First-principles data

formula  system  method  remark  transition level above valence band of amorphous InGaZn4O7 (+1/-1) [eV]  transition level below conduction band of amorphous InGaZn4O7 (+1/-1) [eV]  transition level above valence band of amorphous HfO2 (+1/-1) [eV]  transition level below conduction band of amorphous HfO2 (+1/-1) [eV]
F_i point defect near the interface of a-HfO2 on a-InGaZn4O7  d = 4.6 Å from interface 1 into a-HfO2, bonding: 2 Hf (q = +1), 3 Hf (q = -1)  HSE06  one site in one model; includes a wider rearrangement of the stack; involves a charge at which the stack's own anions bond to each other; its depth differs with its charge; this method missed its lab check  1.44  1.03  1.28  4.28